* BaCdH2O2F2 (Pm): r²SCAN formation energy -2.17 eV atom⁻¹
* Na3WO3F3 (R3): r2SCAN+D3(BJ)-ATM formation energy -2.74 eV atom⁻¹
* Mg2Sc6C (Fm-3m): PBEsol formation energy -0.20 eV atom⁻¹
* BAl3PSb3 (R3m): r²SCAN formation energy 0.12 eV atom⁻¹